Relaxed structures from a DFT study of P on O's site in ZnO (P63mc)

They can include metastable forms and reference structures, such as a clean host or a free molecule. Learned potentials proposed many of the starting structures, and made any amorphous part.

A periodic cell (O69PZn70, net moment 1 μB), relaxed in HSE06:
140
Lattice="0 11.2078 -5.2115 8.0885 -8.4059 -5.2115 -8.0885 -8.4059 -5.2115" pbc="T T T"
O -0.002 -9.372 -13.645
O -0.034 -3.646 -13.416
Zn -0.02 -7.524 -12.974
Zn -1.636 -4.699 -12.982
Zn 1.603 -4.726 -13.023
Zn -3.23 -1.857 -13.007
Zn 3.23 -1.852 -13.009
Zn -0.007 -1.73 -12.872
O -0.047 -12.843 -11.07
O -1.642 -10.19 -11.052
O -3.217 -7.458 -11.095
O -4.829 0.83 -11.057
O 1.633 -10.201 -11.045
O -0.006 -7.458 -11.009
O 3.262 -7.465 -10.988
O -1.625 -4.685 -11.019
O 1.617 -4.671 -11.039
O -3.206 -1.9 -11.048
O 3.242 -1.849 -11.038
O -1.648 0.961 -11.038
O 1.632 0.952 -11.037
O 4.925 0.992 -11.047
O -0.001 -1.823 -10.941
Zn 4.878 -0.91 -10.456
Zn -1.691 -12.01 -10.394
Zn 1.648 -12.036 -10.418
Zn -0.003 -9.322 -10.402
Zn -1.627 -6.545 -10.389
Zn 1.626 -6.534 -10.415
Zn -3.235 -3.754 -10.399
Zn -0.001 -3.735 -10.436
Zn 3.236 -3.732 -10.439
Zn -4.835 -1.02 -10.406
Zn -1.65 -0.9 -10.39
Zn 1.646 -0.908 -10.387
Zn 6.61 1.799 -10.43
Zn -3.291 1.876 -10.421
Zn -0.009 1.867 -10.428
Zn 3.271 1.865 -10.432
Zn -6.467 1.557 -10.289
Zn 0.035 -14.407 -10.032
O -4.829 -6.514 -8.551
O -0.005 -3.759 -8.455
O 3.248 -3.754 -8.459
O 6.467 -3.728 -8.454
O 4.868 -0.922 -8.481
O -0.005 1.865 -8.451
O 3.254 1.873 -8.459
O 6.508 1.879 -8.467
O -1.661 4.654 -8.48
O 1.623 4.661 -8.49
O 4.874 4.667 -8.462
O -1.623 -12.113 -8.422
O 1.608 -12.127 -8.436
O -3.264 -9.33 -8.44
O -0.001 -9.346 -8.426
O 3.261 -9.348 -8.418
O -1.641 -6.558 -8.416
O 1.629 -6.552 -8.43
O 4.925 -6.568 -8.372
O -6.467 -3.735 -8.449
O -3.242 -3.748 -8.43
O -4.84 -0.956 -8.432
O -1.635 -0.937 -8.43
O 1.629 -0.941 -8.422
O -3.255 1.865 -8.449
O -4.887 4.675 -8.406
O -6.459 1.777 -8.325
Zn -0.01 -1.885 -7.862
Zn 3.267 -1.878 -7.863
Zn 1.627 0.94 -7.857
Zn 4.878 0.936 -7.857
Zn -0.019 3.757 -7.882
Zn -4.88 -10.288 -7.825
Zn 1.632 -10.25 -7.802
Zn 4.902 -10.262 -7.82
Zn -1.643 -10.231 -7.8
Zn -3.283 -7.465 -7.811
Zn -0.003 -7.47 -7.822
Zn 3.26 -7.474 -7.835
Zn -4.865 -4.686 -7.824
Zn -1.621 -4.68 -7.82
Zn 1.622 -4.671 -7.838
Zn 4.868 -4.672 -7.834
Zn -6.463 -1.875 -7.81
Zn -3.231 -1.889 -7.791
Zn 6.457 -1.872 -7.815
Zn -1.633 0.935 -7.84
Zn -3.258 3.724 -7.809
Zn 3.221 3.736 -7.836
Zn -1.622 6.52 -7.84
Zn 1.619 6.52 -7.827
Zn -4.81 0.89 -7.746
P -7.015 -7.664 -5.968
O 7.351 -7.613 -5.937
O 1.62 -4.678 -5.859
O -0.023 -1.907 -5.889
O 3.266 -1.876 -5.892
O -1.635 0.912 -5.867
O 1.628 0.927 -5.878
O 3.246 3.749 -5.874
O -0.007 3.769 -5.913
O -1.656 6.48 -5.867
O 1.643 6.479 -5.851
O -0.002 9.11 -5.861
O -3.396 -7.45 -5.829
O -0.056 -7.474 -5.843
O 3.234 -7.469 -5.847
O -1.642 -4.692 -5.844
O -4.872 -4.628 -5.84
O 4.861 -4.643 -5.842
O -3.227 -1.87 -5.818
O -3.249 3.705 -5.831
Zn -0.015 1.892 -5.372
Zn 1.609 -0.977 -5.345
Zn 3.256 1.879 -5.309
Zn -1.703 -6.562 -5.24
Zn 1.562 -6.544 -5.249
Zn -0.014 -3.761 -5.232
Zn -3.229 -3.732 -5.202
Zn 3.2 -3.706 -5.22
Zn -4.823 -0.923 -5.181
Zn -1.594 -0.945 -5.217
Zn 4.818 -0.89 -5.207
Zn -3.205 1.859 -5.164
Zn -1.633 4.633 -5.219
Zn 1.616 4.625 -5.215
Zn -0.015 7.3 -5.197
Zn -4.961 -6.452 -5.15
Zn 4.646 -6.401 -5.146
O 1.635 -1.018 -3.392
O -0.013 1.955 -3.425
O 0.001 -3.779 -3.262
O 3.245 -3.762 -3.248
O -3.242 -3.73 -3.224
O -1.562 -0.936 -3.23
Zn 1.619 0.925 -2.939
Zn -1.487 0.94 -2.666
Zn 0.058 -1.908 -2.618
Zn 0 3.738 -2.625

A periodic cell (O69PZn70, charge +1), relaxed in HSE06:
140
Lattice="0 11.2078 -5.2115 8.0885 -8.4059 -5.2115 -8.0885 -8.4059 -5.2115" pbc="T T T"
O 0.031 -3.722 -13.746
O 0.021 -9.343 -13.645
Zn 0.043 -7.46 -13.053
Zn -1.57 -4.657 -13.063
Zn 1.644 -4.663 -13.087
Zn -3.227 -1.88 -13.032
Zn 0.002 -1.868 -13.049
Zn 3.253 -1.775 -12.947
O -0.03 -12.92 -11.067
O -3.243 -7.469 -11.063
O -0.013 -7.462 -11.068
O 3.201 -7.474 -11.073
O -1.62 -4.695 -11.078
O 1.613 -4.679 -11.097
O -3.215 -1.944 -11.058
O 0.005 -1.885 -11.066
O -4.743 0.802 -11.096
O -1.604 0.926 -11.05
O 1.62 -10.26 -11.037
O -1.631 -10.219 -11.039
O 3.247 -1.834 -10.98
O 1.633 0.943 -11.006
O 4.882 0.981 -11.011
Zn -0.013 -14.798 -10.531
Zn 0.001 -3.759 -10.46
Zn 3.233 -3.742 -10.476
Zn -1.625 -0.954 -10.47
Zn -6.354 1.762 -10.539
Zn -1.662 -12.079 -10.417
Zn 1.628 -12.115 -10.37
Zn 0.007 -9.326 -10.42
Zn -1.618 -6.544 -10.415
Zn 1.602 -6.53 -10.433
Zn -3.22 -3.786 -10.4
Zn -4.818 -1.019 -10.412
Zn 1.6 -0.937 -10.42
Zn 4.883 -0.9 -10.424
Zn -3.231 1.86 -10.415
Zn -0.004 1.873 -10.428
Zn 3.248 1.872 -10.376
Zn 6.543 1.904 -10.445
O 1.572 -6.545 -8.454
O -0.041 -3.786 -8.482
O 3.216 -3.753 -8.487
O -1.658 -0.981 -8.492
O -6.451 1.879 -8.546
O 6.51 1.879 -8.466
O 1.637 4.676 -8.475
O 4.885 4.663 -8.465
O -1.625 -12.129 -8.437
O 1.622 -12.116 -8.396
O -3.271 -9.31 -8.438
O -0.015 -9.331 -8.436
O 3.23 -9.334 -8.432
O -1.727 -6.567 -8.433
O 4.793 -6.541 -8.448
O -6.454 -3.781 -8.424
O -3.309 -3.829 -8.42
O 6.46 -3.713 -8.439
O -4.859 -0.966 -8.441
O 1.593 -0.961 -8.422
O 4.874 -0.925 -8.449
O -3.258 1.862 -8.445
O -0.027 1.863 -8.428
O -1.599 4.679 -8.418
O 3.222 1.855 -8.342
O -4.766 4.729 -8.226
Zn 1.605 -4.671 -7.85
Zn -0.051 -1.921 -7.885
Zn 3.263 -1.892 -7.895
Zn -1.664 0.88 -7.88
Zn 1.559 0.896 -7.865
Zn 4.924 0.926 -7.87
Zn 0.028 3.757 -7.852
Zn 3.257 3.791 -7.868
Zn -4.858 -10.312 -7.847
Zn -1.634 -10.263 -7.817
Zn 1.606 -10.244 -7.786
Zn 4.859 -10.221 -7.78
Zn -0.049 -7.464 -7.826
Zn 3.186 -7.471 -7.806
Zn -1.645 -4.696 -7.801
Zn 4.84 -4.664 -7.849
Zn -6.472 -1.89 -7.795
Zn -3.258 -1.92 -7.818
Zn 6.485 -1.856 -7.8
Zn -4.872 0.915 -7.837
Zn -1.61 6.535 -7.785
Zn 1.63 6.536 -7.817
Zn -3.266 -7.519 -7.669
O -5.244 -6.763 -7.661
Zn -3.163 3.692 -7.749
Zn -4.905 -4.67 -7.642
P -6.143 -7.295 -6.204
O 6.486 -7.436 -5.858
O 1.627 -4.662 -5.872
O 4.864 -4.668 -5.866
O -0.057 -1.906 -5.912
O 3.286 -1.898 -5.912
O -1.684 0.913 -5.907
O 3.225 3.735 -5.851
O 0.007 3.798 -5.882
O 0.035 9.309 -5.858
O 0.048 -7.476 -5.849
O 3.252 -7.484 -5.823
O -1.603 -4.66 -5.831
O -3.23 -1.828 -5.848
O 1.551 0.901 -5.758
O -3.207 3.718 -5.788
O 1.628 6.515 -5.841
O -1.605 6.554 -5.819
O -3.095 -7.458 -5.732
O -4.764 -4.553 -5.704
Zn 3.202 1.853 -5.695
Zn 1.615 -1.089 -5.41
Zn -0.146 1.947 -5.391
Zn -1.503 -6.504 -5.171
Zn 1.649 -6.521 -5.241
Zn 4.865 -6.525 -5.232
Zn 3.25 -3.756 -5.238
Zn 0.019 -3.747 -5.217
Zn -4.857 -0.925 -5.204
Zn -1.613 -0.921 -5.223
Zn 4.838 -0.924 -5.204
Zn -3.281 1.846 -5.209
Zn -1.618 4.697 -5.193
Zn 1.62 4.669 -5.185
Zn 0.022 7.457 -5.195
Zn -3.142 -3.643 -5.142
Zn -4.562 -6.373 -4.918
O 1.595 -1.123 -3.429
O -0.174 1.945 -3.413
O 3.249 -3.77 -3.265
Zn 1.251 0.721 -3.278
O 0.003 -3.776 -3.247
O -3.201 -3.687 -3.17
O -1.596 -0.916 -3.241
Zn -0.025 -1.928 -2.612
Zn -1.687 0.95 -2.61
Zn -0.022 3.748 -2.607

A periodic cell (O69PZn70, charge -1), relaxed in HSE06:
140
Lattice="0 11.2078 -5.2115 8.0885 -8.4059 -5.2115 -8.0885 -8.4059 -5.2115" pbc="T T T"
O -0.002 -9.381 -13.632
O -0.076 -3.69 -13.547
Zn 1.617 -4.675 -13.178
Zn -0.029 -7.511 -12.994
Zn -1.658 -4.688 -13.007
Zn -3.25 -1.864 -13.026
Zn -0.016 -1.822 -13.004
Zn 3.251 -1.824 -13.005
O -3.224 -7.477 -11.105
O 1.617 -4.675 -11.128
O -3.215 -1.916 -11.054
O 1.617 0.936 -11.053
O -0.081 -12.973 -11.034
O 1.618 -10.291 -11.025
O -1.646 -10.232 -11.04
O -0.011 -7.493 -11.019
O 3.246 -7.493 -11.02
O -1.631 -4.699 -11.033
O -0.005 -1.852 -11.028
O 3.239 -1.853 -11.028
O -4.807 0.801 -11.049
O -1.635 0.945 -11.043
O 4.869 0.944 -11.043
Zn 1.618 -6.526 -10.475
Zn 0.009 -3.751 -10.488
Zn 3.226 -3.752 -10.488
Zn -0.01 1.874 -10.452
Zn 3.244 1.873 -10.452
Zn 1.618 -12.191 -10.424
Zn -1.686 -12.082 -10.403
Zn 0 -9.361 -10.411
Zn -1.628 -6.56 -10.41
Zn -3.236 -3.768 -10.405
Zn -4.833 -1.027 -10.397
Zn -1.636 -0.925 -10.44
Zn 1.618 -0.93 -10.429
Zn 4.871 -0.926 -10.44
Zn -3.287 1.89 -10.44
Zn 6.521 1.889 -10.44
Zn -0.188 -14.834 -10.328
Zn -6.472 1.634 -10.331
O -4.801 -6.503 -8.586
O 1.618 -6.535 -8.48
O 0.001 -3.749 -8.494
O 3.235 -3.749 -8.493
O -1.63 -0.941 -8.466
O 1.618 -0.939 -8.452
O 4.865 -0.941 -8.466
O -3.247 1.864 -8.455
O -0.004 1.875 -8.469
O 3.239 1.875 -8.468
O 6.482 1.864 -8.454
O -1.601 4.679 -8.454
O 1.617 4.689 -8.474
O 4.836 4.679 -8.454
O -1.645 -12.111 -8.426
O 1.618 -12.139 -8.435
O -3.269 -9.322 -8.442
O -0.009 -9.347 -8.431
O 3.244 -9.347 -8.431
O -1.623 -6.545 -8.439
O 4.859 -6.546 -8.439
O -6.471 -3.767 -8.425
O -3.234 -3.747 -8.435
O 6.47 -3.748 -8.434
O -4.851 -0.975 -8.421
O -6.471 1.774 -8.337
O -4.779 4.715 -8.338
Zn 1.618 -4.669 -7.855
Zn -0.013 -1.886 -7.874
Zn 3.248 -1.887 -7.874
Zn -1.626 0.927 -7.865
Zn 1.617 0.936 -7.87
Zn 4.861 0.927 -7.866
Zn -4.892 -10.258 -7.803
Zn 1.618 -10.272 -7.822
Zn -1.652 -10.242 -7.807
Zn 4.887 -10.242 -7.806
Zn 0.005 -7.467 -7.845
Zn 3.231 -7.467 -7.844
Zn -3.275 -7.449 -7.801
Zn -4.851 -4.712 -7.79
Zn -1.608 -4.675 -7.831
Zn 4.844 -4.676 -7.831
Zn -6.471 -1.903 -7.789
Zn -3.224 -1.889 -7.801
Zn 6.459 -1.89 -7.801
Zn -4.825 0.895 -7.783
Zn -3.196 3.719 -7.797
Zn 0.013 3.747 -7.847
Zn 3.222 3.748 -7.848
Zn -1.603 6.541 -7.815
Zn 1.617 6.545 -7.806
O 0.036 -7.473 -5.866
O 3.199 -7.473 -5.865
O 1.617 -4.652 -5.873
O -0.018 -1.872 -5.9
O 3.253 -1.873 -5.9
O -1.629 0.93 -5.893
O 1.617 0.938 -5.894
O 0.004 3.755 -5.88
O 3.232 3.756 -5.881
P -6.472 -7.482 -5.845
O -3.117 -7.457 -5.838
O 6.352 -7.458 -5.836
O -4.772 -4.566 -5.824
O -1.585 -4.649 -5.848
O 4.82 -4.649 -5.848
O -3.207 -1.826 -5.829
O -3.223 3.706 -5.822
O -1.638 6.489 -5.842
O 1.618 6.495 -5.829
O -0.047 9.206 -5.837
Zn 1.618 -0.954 -5.331
Zn -0.019 1.88 -5.315
Zn 3.255 1.88 -5.318
Zn -1.543 -6.513 -5.218
Zn 1.617 -6.512 -5.237
Zn 4.778 -6.513 -5.218
Zn -3.167 -3.676 -5.192
Zn 0.02 -3.712 -5.212
Zn 3.215 -3.712 -5.213
Zn -4.854 -0.955 -5.199
Zn -1.586 -0.908 -5.207
Zn 4.821 -0.908 -5.207
Zn -3.226 1.845 -5.198
Zn -1.617 4.637 -5.193
Zn 1.617 4.634 -5.188
Zn -0.021 7.378 -5.185
Zn -4.666 -6.427 -5.121
O 1.618 -0.998 -3.384
O -0.05 1.901 -3.371
O -3.208 -3.706 -3.214
O 0.008 -3.734 -3.24
O 3.227 -3.734 -3.241
O -1.585 -0.916 -3.23
Zn 1.621 0.93 -2.856
Zn 0.039 -1.851 -2.591
Zn -1.578 0.957 -2.588
Zn -0.002 3.693 -2.577
